DFT results

[DFT (r2SCAN)] GePb₉ (R3m) (remark: without LO-TO splitting): highest Γ-point phonon frequency = 159 cm⁻¹
[PET-MAD-S 1.6 (machine-learned potential)] ordered Mg₀.₅Cd₀.₅S₀.₂₅Te₀.₇₅ (Cm), -1.2% (001) biaxial strain: average volume per atom = 31.2 Å³ per atom